First-principles data

At the GGA-PBEsol level, the band of the O-H stretch of weakly hydrogen-bonded OH bonded to Si (the lower in wavenumber of 2 such; one mode per cell) at the reacting site after the step O-MoOCl3* + H2O → O-MoOCl2(OH)* + HCl (earlier: MoOCl4 binds at O-H and loses Cl as HCl) on α-cristobalite SiO2(101) with 4.9 single silanols per nm² (1.6 nm² cell) (remark: not checked against measurements; the product may have lower forms; rough, from few k-points) shows an in-plane infrared intensity Ix + Iy per cell of 43 km/mol.